Calculated properties

Within RPBE, an individual Al adatom on Ag(111) at +3% (tensile) in-plane biaxial strain (remark: the same calculation in r2SCAN+rVV10 missed its lab check on metal adatoms) is found to have an adsorption energy from the free atom (negative if bound) of -2.134 eV.
the gas-phase reaction GaCl2(Me-amd) → GaCl2 + Me-amd (Me-amd: N,N'-dimethylacetamidinato) was studied in a collision-limit estimate on PBE0-D3(BJ) (remark: not checked against measurements), where its log10 of an upper bound on the high-pressure rate constant in s⁻¹ (200 °C) equals -22.9, its log10 of an upper bound on the high-pressure rate constant in s⁻¹ (300 °C) equals -15.4 and its log10 of an upper bound on the high-pressure rate constant in s⁻¹ (400 °C) equals -10.1.
A substitutional In impurity at the Hf site in ferroelectric orthorhombic hafnia (total magnetic moment 1 μB for q = -2 and 0 μB for q = -3) was studied in DFT (r2SCAN) (remark: one charge is never the lowest (negative U); the same atoms are lower as another defect; such energies were too low in their lab check), where its vertical photoionization energy (electron release from charge -3) equals 1.87 eV and its vertical emission energy if radiative (hole capture at charge -3) equals 3.07 eV.
Interstitial N in CaF2 (space group Fm-3m) (in the lowest form on its migration path) was studied in DFT (PBEsol) (remark: not checked against measurements), where its relaxation volume (charge +1, Fermi level at the valence band top) equals 11.9 Å³ and its relaxation volume (charge +1, Fermi level at the conduction band bottom) equals 22.8 Å³.
α-quartz SiO2(10-10) with 7.6 vicinal silanols per nm², after replacing 5.3 OH per nm² by F (1.31 nm² cell) was studied in RPBE//r2SCAN+rVV10, where its shift of the vacuum level from the unmodified surface (against the potential deep in the slab) equals 0.43 eV.
Within HSE06 ΔSCF on r2SCAN+rVV10 geometries, a Zr atom (in C4H12N2Zr; bonded to 2 N, and to 4 O of the surface) of the adsorbed product of the step O-H* + O-Zr(NMe2)3* → (O)2Zr(NMe2)2* + HNMe2 (earlier: Zr(NMe2)4 binds at O-H and loses NMe2 as HNMe2) on hydroxyl-covered monoclinic ZrO<sub>2</sub>(-111) with a bridging OH density of 4.5 × 10¹⁴ cm⁻² (adsorbed at a surface density of 0.75 × 10¹⁴ per cm²) (remark: not checked against measurements; the product may have lower forms; less sure for a transition metal in a compound) is found to have a core-level Zr 3d5/2 binding-energy shift (relative to Zr bonded to 4 N in gaseous Zr(NMe2)4) of -0.08 eV.
Within PBEsol with a finer k-mesh on r2SCAN+rVV10 geometries, a shorted capacitor of polar (Pca21) HfO2 (001) between O-ended IrO2(100) electrodes (8 cation planes thick, rutile IrO2 strained to fit the film, abrupt single-domain model, polarization counted from cubic fluorite, polarized from bottom to top, with one O moved from the film's outermost layer into the electrode at the bottom interface, one per 79 Å², neutral cell) (remark: the same calculation in r2SCAN+rVV10 missed its lab check; the electrode is strained by up to 5.1%; includes a slide or shear of the stack; the film became distorted at an interface) is found to have an energy to move that O into the electrode of 4.49 eV.
The reaction Si-O + H2S → Si-SH + H-O of one molecule with one Si-O bond in carbon-bridged OSG (SiCOH) with bridging CH<sub>2</sub>:O = 1:3 (model Si<sub>32</sub>C<sub>16</sub>O<sub>48</sub>H<sub>32</sub>) (product structure for one 1.62 Å bond taken as typical, between an attacked Si with 3 O and 1 C nearest neighbours and a leaving O with 2 Si at 133° to the bond) was studied in r2SCAN+rVV10 (remark: the glass is a bond-switching model; the attacked bond doesn't fully break), where its Bader charge of the attacked Si equals 3.03 e, its Bader charge of the leaving O equals -1.53 e, its Bader charge of the molecule's S equals -0.61 e and its Bader charge of the transferred H equals 0.67 e.
Within PBE0-D3(BJ) on r2SCAN+rVV10 geometries, the reaction Hf-O + H2 → Hf-H + H-O of one molecule with one Hf-O bond in HfAl<sub>2</sub>O<sub>5</sub> with an amorphous structure (attack on the Hf of an HfO7 unit at one 1.93 Å bond chosen for a low saddle point, leaving O shared by 2 Hf with a bridging angle of 150°) (remark: the same calculation in r2SCAN+rVV10 missed its lab check on reaction energies; a learned potential made the glass; the search is unsure in glasses with a metal; the attacked bond doesn't fully break) is found to have a reaction energy (from the free gas and the empty glass, negative if favourable) of 1.00 eV.
interstitial Cd in amorphous Si<sub>3</sub>N<sub>4</sub> (average of the lowest-energy sites of the cells) was studied in DFT (r2SCAN) (remark: not checked against measurements; a learned potential made the glass; the guest binds to a flaw of the glass in some cells), where its transition level above valence band (+2/0) equals 1.29 eV.
Within RPBE//rev-vdW-DF2, H2O adsorbed on Ir(211) precovered with 1.6 (Cp) per nm² (1.82 nm² cell) (remark: the same calculation in rev-vdW-DF2 missed its lab check on clean surfaces) is found to have an adsorption energy (negative if bound) of -0.17 eV.
gaseous As(NEtMe)2(OH) (name: bis(ethylmethylamino)(hydroxy)arsine) was studied in binary-encounter-Bethe (BEB) theory on Hartree-Fock orbitals with an ωB97M-V threshold (remark: not checked against measurements), where its total electron-impact ionization cross section at 50 eV equals 23.4 Å², its total electron-impact ionization cross section at 70 eV equals 25.1 Å², its total electron-impact ionization cross section at 100 eV equals 24.7 Å², its total electron-impact ionization cross section at 200 eV equals 19.8 Å², its total electron-impact ionization cross section at 500 eV equals 11.7 Å² and its total electron-impact ionization cross section at 1000 eV equals 7.09 Å².
the gas-phase reaction MoOF4 + SiH(NH2)3 → MoH(OSi(NH2)3)F4 (second reactant: a molecular model of a hydride on nitride; surface modeled: silicon nitride) was studied in ωB97M-V//ωB97X-D3(BJ) (remark: not checked against measurements; the new group bends back onto the metal, which a surface may not allow), where its reaction enthalpy at 298 K equals -42.1 kJ/mol, its Gibbs energy of reaction at 100 °C and 1 bar equals 29.5 kJ/mol, its Gibbs energy of reaction at 200 °C and 1 bar equals 49.0 kJ/mol, its Gibbs energy of reaction at 300 °C and 1 bar equals 68.3 kJ/mol and its Gibbs energy of reaction at 400 °C and 1 bar equals 87.4 kJ/mol.
Within PW6B95-D3(BJ) on a saddle from the learned potential OrbMol-v2, the reaction of MoI<sub>4</sub> with Si<sub>2</sub>H<sub>6</sub> to form Mo(SiH<sub>3</sub>)I<sub>3</sub> and SiH<sub>3</sub>I in the gas phase (remark: not checked against measurements; DFT didn't confirm this saddle) is found to have a transition-state electronic energy relative to the separated reactants (triplet path) of 61.6 kJ/mol.
Within r2SCAN on HSE06 geometries, Sn on Ge's site next to interstitial H in zinc-blende SiGe (space group F-43m) (an ordered alloy, charge 0, spin 1/2, about C3v symmetry, nucleus: Si with 3 Ge at 2.39 to 2.40 Å and 1 Sn at 2.55 Å, 2.55 Å from the atom with the most spin, mean of 3 alike) (remark: this charge is never the stable one; sensitive to the k-mesh) is found to have a net spin on the atom (in its Voronoi cell) of 0.027 electrons.
An O atom (neighbours Ga at 1.87 Å (which has 5 O), In at 2.15 Å (6 O), Ga at 2.17 Å (5 O), In at 2.23 Å (5 O); 2.48 Å from the defect) at interstitial H (charge -1; as H on metal; nearest metals In at 1.8 Å, In at 2.0 Å, Ga at 2.7 Å, Ga at 2.9 Å and Ga at 3.0 Å) in non-crystalline In-Ga oxide of metal composition In:Ga = 1:2 was studied in r2SCAN ΔSCF (remark: not checked against measurements; a learned potential made the glass; usually not the lowest form at this charge; without the cell's charged background, about 0.2 eV higher per unit of positive charge), where its core-level O 1s binding-energy shift (relative to its element's mean in the defect-free film) equals -0.98 eV.